Simulation summary

CsRbLi2Cd2Te4 in C222, #21; MS-PBEl; volume: 35.0 Å³/atom
Cd3Zn3Te2S2Se2 in Cm; DFT (r2SCAN); hole mass (harmonic mean over directions): 0.285 m_e; energy of mixing from Cd3Zn3S4Se2 and Cd3Zn3Te4Se2 in the Cm structure: 21.41 meV/atom
Mg3WN3 in Cmcm, (001) surface, 4.4 Å film; vdW-DF3-opt2 (remark: doubtful: it includes the strain energy of another functional's geometry); surface energy: 1.12 J/m2
In2TeSe in Cm, #8, As_{Se}, 1 out of 9; r²SCAN0; calculated widest gap near the Fermi level: 1.140 eV; calculated gap between filled and empty levels: 0.113 eV; largest spin moment on one atom: 0.328 μB
Au8Ag3In2 in Cmmm, #65; DFT (PBEsol); formation energy: -0.04 eV/atom
LaIrIn2 in Cmcm, (010) surface, 10.2 Å film; DFT (r2SCAN); surface energy: 0.91 J/m2
AlBN2 in Pc, (010) surface, 16.9 Å film; DFT (r2SCAN); calculated smallest direct gap: 3.830 eV
Y2S2Se in Immm, #71, Cl_{S}, 1 out of 14; DFT-LDA (remark: doubtful: it includes the strain energy of another functional's geometry); substitution energy: 0.11 eV